- amorphous InGaZnO4 surface with an OH density of 6.9 nm⁻², reaction MoO2Cl2 → MoO2Cl* + Cl*, in-plane cell area 1.16 nm², pressure of the gas 10 Pa: transition-state theory on ωB97M-V//r2SCAN+rVV10 (remark: r2SCAN+rVV10 missed its lab check on sticking probabilities; no saddle was found; one patch of a glass that a learned potential made; the adsorbed molecule has a nearly broken bond; the slab has a lower form) log10 of the forward rate per site in s⁻¹, ignoring the reverse reaction (250 °C) 4.2
- molybdenum [Im-3m], Ru_{Mo} defect: RPBE + defect scattering theory residual resistivity in the dilute limit 2.47 μΩ cm per at.%
- H-passivated Si(111), reaction SiHCl3(g) + H* → SiHCl2* + HCl(g) (exchange with a surface group; the two bonds swap partners) at a surface Si atom, simulation cell of area 1.15 nm²: r2SCAN+rVV10 Si-Si distance at the transition state (a bond that the reaction forms) 2.60 Å, Cl-H distance at the transition state (a bond that the reaction forms) 1.75 Å, Si-Cl distance at the transition state (a bond that the reaction breaks) 2.66 Å, Si-H distance at the transition state (a bond that the reaction breaks) 1.78 Å, lower bound on the transition state's imaginary frequency 701 cm-1
- low quartz (silica), C_{i} defect, μ_tot(q = +1) = 1 μB, μ_tot(q = 0) = 0 μB: r2SCAN meta-GGA (remark: one charge is never the lowest (negative U); the same atoms are lower as another defect; such values missed their lab check) emission width at 0 K (electron capture at charge +1) 0.73 eV